a-InGaZnO (In:Ga:Zn = 3:1:2), In atom (with a share of the trapped electrons; neighbours O at 2.10, 2.19, 2.20 and 2.37 Å; nearest metal In at 2.96 Å; 2.75 Å from the defect) at interstitial H (charge -1; as a hydroxyl; nearest metals In at 2.7 Å, In at 2.8 Å, In at 2.8 Å, Ga at 2.9 Å and Zn at 3.3 Å) by r2SCAN ΔSCF (remark: not checked against measurements; a learned potential made the glass; it may ionize in a larger cell; metals trap two of the electrons, and in HSE06 such forms are almost never as stable as charge +1; without the cell's charged background, about 0.2 eV higher per unit of positive charge) -> core-level In 3d binding-energy shift (relative to its element's mean in the defect-free film) -0.52 eV
short-circuited TiN(111)/wz-Al0.67Sc0.33N(0001)/TiN(111) heterostructure with each electrode terminated by its Ti plane, 8 cation planes thick, ordered alloy with zigzag chains of the rarer cation, rock-salt TiN strained to fit the film, abrupt single-domain model, with 1 N added for each outermost cation at its top interface, polarized away from the top interface by PBEsol on r2SCAN+rVV10 geometries (remark: not checked against measurements; the electrode is strained by up to 5.6%; an electrode reconstructed) -> out-of-plane electric field in the film (negative if it opposes the polarization) -2.6 MV/cm
W [Im-3m], under a constant hydrostatic tension of 2 GPa, in shear on (112) along [-1-11], other stresses relaxed, stress and strain counted from the hydrostatic state by DFT (r2SCAN) -> volume change (at 19.2% shear strain) 1.3 %, volume change (at 21% shear strain) 1.5 %
the coincidence interface of Ru(0001) with N-terminated wurtzite AlN(000-1), matched at 4:3 surface cells, rotated by 30°, AlN strained by 0.5% and 0.5% by RPBE (remark: not checked against measurements; an idealized interface; its electronic or magnetic state is unsure) -> work of cleaving inside the Ru, leaving its interfacial layer attached 4.60 J/m²
Si, B(Si)-Pt(Si), charge +1, C3v symmetry, local vibrational mode: the only one, 2-fold degenerate by DFT (r2SCAN) -> share of the mode's kinetic energy (on the defect's B) 0.78, share of the mode's kinetic energy (on a Si 2.08 Å from the defect's B, the highest in share of 3 such) 0.07, share of the mode's kinetic energy (on a Si 2.08 Å from the defect's B, the 2nd highest in share of 3 such) 0.07, share of the mode's kinetic energy (on a Si 2.08 Å from the defect's B, the 3rd highest in share of 3 such) 0.06
solid Er(iPr-guan)3, molecular crystal, space group P-1, 2 formula units per primitive cell by PBE0-D4//rev-vdW-DF2 (remark: the same calculation in rev-vdW-DF2 missed its lab check on differences between like compounds) -> static sublimation energy (no vibrations) 118.9 kJ/mol, sublimation enthalpy at 298 K (estimated as the static energy minus 2RT) 113.9 kJ/mol, D4 dispersion part of the static sublimation energy 153.1 kJ/mol
the gas-phase reaction Rh(Me-amd)(C2H4)2 → Rh(C2H4)2 + Me-amd, Me-amd: N,N'-dimethylacetamidinato by a collision-limit estimate on r2SCAN-D4//PBE0-D3(BJ) (remark: not checked against measurements) -> log10 of an upper bound on the high-pressure rate constant in s⁻¹ (200 °C) -15.1, log10 of an upper bound on the high-pressure rate constant in s⁻¹ (300 °C) -9.1, log10 of an upper bound on the high-pressure rate constant in s⁻¹ (400 °C) -4.8
two H at a single O vacancy site in amorphous In Ga Zn oxide with In, Ga and Zn in the atomic ratio 1:4:1, avg. over sites by HSE06 (relaxed in HSE06) + transition-state theory with r2SCAN prefactors (remark: a learned potential made the glass; not checked against measurements) -> log10 of the lowest-barrier hop's rate per second (charge 0, from two H on metals to one H on metal and a hydroxyl, at 100 °C) -0.5, log10 of the lowest-barrier hop's rate per second (charge 0, from two H on metals to one H on metal and a hydroxyl, at 250 °C) 3.4, log10 of the lowest-barrier hop's rate per second (charge 0, from two H on metals to one H on metal and a hydroxyl, at 400 °C) 5.6
GaInZnO4 [R3m], F(O), orientationally averaged, ordered configuration, Ga1Zn3-coordinated O site, defect charge +1, 1×10²⁰ defects per cm³, scattering by free carriers not included by PBEsol (partly with r2SCAN force constants) + T-matrix and Boltzmann transport (remark: the same calculation in r2SCAN missed its lab check on dopants that give free carriers; the defect's scattering is probably a little low; the real, disordered material conducts heat much less well) -> lattice thermal conductivity at 200 K 33.0 W/(m K), lattice thermal conductivity at 400 K 14.5 W/(m K), lattice thermal conductivity at 600 K 9.31 W/(m K)
hydroxylated monoclinic HfO2(-111), with 2.3 terminal OH and 2.3 bridging OH per nm², band of the skeletal bend at C bonded to Mo and O (mixed with the skeletal bend at Mo bonded to five C and O; skeletal bend at O bonded to C and Hf; the highest in wavenumber of 3 such; 2 modes per cell) at the reacting site after the step Mo(CO)6 → Mo(CO)5* + CO, 1.3 nm² cell by r2SCAN+rVV10 (remark: such values missed their lab check in r2SCAN+rVV10; the product may have lower forms) -> harmonic wavenumber of the band's lowest mode 538 cm-1, harmonic wavenumber of the band's highest mode 550 cm-1
hydroxylated MgO(111), with 13.1 bridging OH per nm², band of the antisymmetric Si-C stretch of CH3 bonded to Si (mixed with the rock of CH3 bonded to Si; one mode per cell) at the reacting site after the step O-H* + SiMe3(NMe2) → O-SiMe3* + HNMe2, 0.9 nm² cell by rev-vdW-DF2 (remark: the product may have lower forms) -> mean length of the stretching bonds 1.902 Å
dangling bond of a carbon antisite (top-layer silicon site, bonded to three carbon atoms) near the polar-face 4H-SiC–SiO2 interface of model 4, 0.9 Å into the 4H-SiC from interface 1, the Si face, (0001), of 4H-SiC against SiO2, total charge 0, reaction: among the atoms of C• + NH3, a step that breaks Si-N and forms C-N by LC-ωPBE (remark: one path at one site in one model; a more direct path may be much lower; not checked against measurements) -> forward barrier 1.19 eV
alpha-Al2O3, N(O)-Cu(i), ground-state structure at each charge state q by DD-r2SCAN (remark: the supercell may bias an open shell's anisotropy; not checked against measurements) -> slope of the formation energy with tensile biaxial strain in the (001) plane (charge +2, Fermi level at the valence band top) 3 meV/%, slope of the formation energy with tensile strain under uniaxial stress along [100] (charge +2, Fermi level at the valence band top, minimum over orientations) -2 meV/%, slope of the formation energy with tensile strain under uniaxial stress along [100] (charge +2, Fermi level at the valence band top, maximum over orientations) 5 meV/%
Nb substituting for Hf at the 180° domain wall on (010) in ferroelectric orthorhombic (Pca2_1) HfO2, tetragonal order reversed and polar layers in registry across the DW (local Pbca structure), defect charge +1, site (0, 0, 0) of the nonpolar reference cell, 1 defect/53 Å² of DW by r2SCAN+rVV10 -> shortest bond of Nb (at its best place at the wall) 1.90 Å, Bader charge of Nb (at its best place at the wall) 2.89 e, shortest bond of Nb (in its preferred domain) 1.90 Å, Bader charge of Nb (in its preferred domain) 2.89 e
As2Se3 [C2/m], interstitial Cl by DD-RSH-CAM (remark: a lower state may be missing; this method missed its lab check) -> highest stable charge 1 e, lowest stable charge -1 e
single Rh adatom on a pseudomorphic Ir monolayer on Rh(111) by RPBE (remark: the same calculation in r2SCAN+rVV10 missed its lab check on metal adatoms; the added element's arrangement is assumed) -> adsorption energy from the free atom (negative if bound) -4.070 eV
gas-phase reaction [La(OH)3]2 → 2 La(OH)3 by ωB97M(2)//PBE0-D3(BJ) (remark: not checked against measurements) -> dissociation enthalpy at 298 K 225.5 kJ/mol
ring fragment cyclo[CH2CH2CH2CH2CH2] adsorbed on the Al-terminated Al3Ti(110) facet by rev-vdW-DF2 (remark: this method missed its lab check on binding energies) -> harmonic free energy of adsorption at 10 Pa (200 °C) 0.75 eV, harmonic free energy of adsorption at 10 Pa (300 °C) 0.97 eV, harmonic free energy of adsorption at 10 Pa (400 °C) 1.20 eV
3-atom Pd cluster supported on α-cristobalite SiO2(101) with a single-silanol density of 4.9 nm⁻², lowest-lying isomer found, unreacted with the support by r2SCAN+rVV10 (remark: this method missed its lab check; rests on an intact structure that is metastable against reacting with the surface; this method wrongly makes the bulk metal magnetic) -> energy per atom relative to the bulk metal 2.46 eV
wurtzite GaN [P63mc], Ca on Ga's site next to Li on Ga's site, charge -2, Cs symmetry, local vibrational mode: the highest of 5 found about its light atoms, mainly a stretch of N-Li, in a phonon gap by RPBE at r2SCAN's lattice (remark: its lab check passed, but had no case like this; the defect has a further local mode, which wasn't calculated; further local modes may be missing) -> harmonic wavenumber 494 cm-1
single Rh adatom on a free-standing pristine 1H-NbS2 monolayer by rev-vdW-DF2 (remark: not checked against measurements) -> barrier to pass through the sheet from where it lands 2.12 eV, barrier to pass through the sheet from its deepest site 2.68 eV
GeO2 on Ge(001) (model 2), Ge atom (bonded to 2 O at 1.83 to 1.85 Å and 1 Ge at 2.64 Å; 0.0 Å from the defect's centre; 1.5 Å into the amorphous GeO2 from the interface) at a Ge dangling bond (backed by two O and one Ge) (charge -1; 1.5 Å into the amorphous GeO2 from the interface) in a stack by PBEsol ΔSCF on HSE06 geometries (remark: atoms' shifts narrowly missed their lab check; one small model of the interface; includes this model's interface dipole) -> core-level Ge 2p binding-energy shift (relative to the mean line inside the Ge without the defect) -0.49 eV, initial-state part of the Ge 2p shift (relative to the mean line inside the Ge without the defect) -1.33 eV, final-state (screening) part of the Ge 2p shift (relative to the mean line inside the Ge without the defect) 0.84 eV
ionizing collision of an electron with a free CHF2I molecule producing CF2I + H⁺ + 2e by PBE0-D3(BJ)//ωB97X-D3(BJ) -> thermochemical threshold energy at 0 K 17.63 eV
reaction of adsorbed Al(CH3)3 with adsorbed MoO2I2 to form adsorbed Al(CH3)3I and MoO2I on Mo(110) by harmonic transition-state theory on r2SCAN+rVV10//rev-vdW-DF2 (remark: the same calculation in rev-vdW-DF2 missed its lab check on barriers; close to its periodic image, so may depend on the cell's size; only an estimate, as no saddle converged) -> log10 of the forward rate constant in s⁻¹ (200 °C, per site at unit coverages) -1.1, log10 of the forward rate constant in s⁻¹ (300 °C, per site at unit coverages) 1.5, log10 of the forward rate constant in s⁻¹ (400 °C, per site at unit coverages) 3.3